Computed values

PBEsol run on Sc2GeSe4 (C2/m) finished: hole effective mass (harmonic mean over directions) = 0.510 mₑ, polycrystalline shear modulus in the Voigt-Reuss-Hill approximation = 28.04 GPa, E_Hill = 71.15 GPa, νH = 0.269, longitudinal sound velocity vl (polycrystalline) = 4.297 km/s
LDA run on Na2CaSbH (P4/mmm, no. 123) (remark: doubtful) finished: hole effective mass (harmonic mean over directions) = 0.423 mₑ
SCAN+rVV10 run on LaYO2Te (I4mm) finished: hole effective mass (harmonic mean over directions) = 0.484 mₑ
PBEsol run on ordered Sc0.5In0.25Al0.25N (Pm, no. 6) (remark: doubtful) finished: hole effective mass (harmonic mean over directions) = 0.993 mₑ
PBEsol run on rosiaite-type calcium metaantimonate, -4.5% biaxial strain in the (0001) plane (remark: doubtful) finished: hole effective mass (harmonic mean over directions) = 2.212 mₑ
r2SCAN run on Cd6S5Te (P3m1) (remark: doubtful: the gap is so narrow that the bands may be inverted) finished: hole effective mass (harmonic mean over directions) = 0.305 mₑ
PBEsol+U run on CsRbAg2BrCl3 (Cm) finished: hole effective mass (harmonic mean over directions) = 1.851 mₑ
r2SCAN+rVV10 run on CdGe2Br6 (C2/m, no. 12) finished: hole effective mass (harmonic mean over directions) = 1.453 mₑ
LDA run on CsAsTe2 (R3m, no. 160) finished: hole effective mass (harmonic mean over directions) = 0.814 mₑ
MS1 run on NaHg2GaS4 (I-42m) finished: hole effective mass (harmonic mean over directions) = 0.398 mₑ
rVV10 run on CaGeCl4 (C2/m, no. 12) finished: hole effective mass (harmonic mean over directions) = 1.159 mₑ, polycrystalline shear modulus in the Voigt-Reuss-Hill approximation = 10.38 GPa, E_Hill = 26.71 GPa, νH = 0.286
PBEsol run on Ti3Pt3Ge2C (I-4m2, no. 119) finished: hole effective mass (harmonic mean over directions) = 0.579 mₑ, polycrystalline shear modulus in the Voigt-Reuss-Hill approximation = 38.69 GPa, E_Hill = 108.0 GPa, elastic tensor component C11 = 253.9 GPa, elastic tensor component C12 = 101.5 GPa
TASK run on ordered Rb0.5K0.5AuSe0.25S0.75 (Imm2, no. 44) finished: hole effective mass (harmonic mean over directions) = 1.052 mₑ
PBEsol run on CsRbLi2Te2 (P4mm) finished: hole effective mass (harmonic mean over directions) = 0.701 mₑ, polycrystalline shear modulus in the Voigt-Reuss-Hill approximation = 10.09 GPa, E_Hill = 25.50 GPa, elastic tensor component C11 = 35.71 GPa, elastic tensor component C12 = 8.52 GPa
r2SCAN run on Fr2MoAgI6 (Fm-3m, no. 225) finished: hole effective mass (harmonic mean over directions) = 2.154 mₑ, max. atomic spin moment ms = 2.572 μ_B
rev-vdW-DF2 run on Sn6AsP5 (Cm, no. 8) (remark: doubtful: the gap is so narrow that the bands may be inverted) finished: hole effective mass (harmonic mean over directions) = 0.217 mₑ
WC run on FrCsBaSrF6 (F-43m) (remark: doubtful) finished: hole effective mass (harmonic mean over directions) = 1.447 mₑ
rSCAN run on NaIrTe2 (P-3m1, no. 164) finished: hole effective mass (harmonic mean over directions) = 0.569 mₑ
WC run on K2ScCl5 (P4/mmm, no. 123) (remark: doubtful) finished: hole effective mass (harmonic mean over directions) = 1.429 mₑ
r2SCAN run on HgMg5S3Se3 (P3m1, no. 156) finished: hole effective mass (harmonic mean over directions) = 0.505 mₑ
LDA+SOC run on Mg4VO5 (I4/m) (remark: not the ground state; doubtful) finished: hole effective mass (harmonic mean over directions) = 2.539 mₑ
MS0 run on CuInSiSe4 (I-4, no. 82) (remark: doubtful) finished: hole effective mass (harmonic mean over directions) = 0.450 mₑ
PBEsol+D3(BJ) run on AuSbO4 (C2/c) (remark: doubtful) finished: hole effective mass (harmonic mean over directions) = 4.133 mₑ
LDA run on Sn4RuP4 (P1) finished: hole effective mass (harmonic mean over directions) = 0.948 mₑ